Simulation summary

## InGa3As3Bi in Amm2
HSE06 hybrid DFT results
remark: doubtful: the step to a band edge, which was taken from another method's bands, may not hold here
calculated band-gap energy: 0.00 eV

## orthorhombic KLiAu₂S₂ in Amm2, orthorhombic, (001) plane strained biaxially by +1.6%, remaining dimensions unchanged
DFT (PBE) results
remark: without LO-TO splitting
top zone-centre optical mode: 319 cm⁻¹

## rhombohedral ZnTiCl₆ in R3̄, rhombohedral
DFT (PBE) results
remark: doubtful: it includes the strain energy of another functional's geometry
formation energy: -1.32 eV atom⁻¹

## tetragonal TiWRuCu in P4mm, tetragonal
r2SCAN meta-GGA results
calculated band-gap energy: 0.00 eV